Experiment gives RuSbTe (P21/c) a band gap of 0.5 eV (thermal gap, from data above 500 K, resistivity vs temperature) and a band gap of 0.5 eV.
Q: What does HSE give for arsenopyrite-type RuSbTe (P21/c)?
A: The calculated least direct gap is 1.58 eV and the calculated band gap with spin-orbit coupling is 1.44 eV.

Q: What does HSE give for Mn2Ge3O8 (C2/m)?
A: The calculated least direct gap is 3.28 eV and the calculated band gap with spin-orbit coupling is 3.27 eV.

Task: estimate the HSE result for Al2Se2S (Imm2).
Answer: calculated least direct gap 3.26 eV and calculated band gap with spin-orbit coupling 3.26 eV

Task: estimate the HSE result for spinel Lu2CdSe4.
Answer: calculated least direct gap 1.51 eV